We ran HSE06 on hafnium-site niobium next to a vacancy on the oxygen sublattice in m-HfO2 (ground-state structure at each charge state q) (remark: the supercell may bias an open shell's anisotropy; not checked against measurements) and found that its transition level above the valence band top at a hydrostatic volume change of -1.5% (0/-1) is 4.673 eV, its transition level above the valence band top at a hydrostatic volume change of +1.5% (0/-1) is 4.560 eV, its transition level above the valence band top at -2% biaxial strain in the (001) plane (0/-1) is 4.780 eV, its transition level above the valence band top at +2% biaxial strain in the (001) plane (0/-1) is 4.475 eV, its transition level above the valence band top at -1% strain under uniaxial stress along [100] (0/-1) is 4.659 eV and its transition level above the valence band top at +1% strain under uniaxial stress along [100] (0/-1) is 4.556 eV.
We ran HSE06 on zinc-site aluminum next to oxygen-site nitrogen in wurtzite OZn in P6_3mc (ground-state structure at each charge state q) (remark: the pair may not be bound; not checked against measurements) and found that its transition level above the valence band top at a hydrostatic volume change of -1.5% (+1/0) is 0.617 eV, its transition level above the valence band top at a hydrostatic volume change of +1.5% (+1/0) is 0.693 eV, its transition level above the valence band top at -2% biaxial strain in the (001) plane (+1/0) is 0.491 eV, its transition level above the valence band top at +2% biaxial strain in the (001) plane (+1/0) is 0.815 eV, its transition level above the valence band top at -1% strain under uniaxial stress along [100] in the most favourable orientation (+1/0) is 0.613 eV and its transition level above the valence band top at +1% strain under uniaxial stress along [100] in the most favourable orientation (+1/0) is 0.660 eV.
When aluminum-site manganese in rhombohedral AlLaO3 in R-3c (ground-state structure at each charge state q) is calculated with HSE06 (remark: rough, as the host's stress is far from linear; the supercell may bias an open shell's anisotropy; not checked against measurements), the transition level above the valence band top at a hydrostatic volume change of -1.5% (+1/0) is 2.690 eV, the transition level above the valence band top at a hydrostatic volume change of +1.5% (+1/0) is 2.492 eV, the transition level above the valence band top at +2% biaxial strain in the (001) plane (+1/0) is 2.286 eV, the transition level above the valence band top at -1% strain under uniaxial stress along [100] in the most favourable orientation (+1/0) is 2.497 eV and the transition level above the valence band top at +1% strain under uniaxial stress along [100] in the most favourable orientation (+1/0) is 2.509 eV.
When oxygen-site carbon next to zirconium-site lanthanum in m-O2Zr (ground-state structure at each charge state q) is calculated with HSE06 (remark: the supercell may bias an open shell's anisotropy; not checked against measurements), the transition level above the valence band top at a hydrostatic volume change of -1.5% (0/-1) is 3.253 eV, the transition level above the valence band top at a hydrostatic volume change of +1.5% (0/-1) is 3.319 eV, the transition level above the valence band top at +2% biaxial strain in the (001) plane (0/-1) is 3.207 eV, the transition level above the valence band top at -1% strain under uniaxial stress along [100] (0/-1) is 3.277 eV and the transition level above the valence band top at +1% strain under uniaxial stress along [100] (0/-1) is 3.282 eV.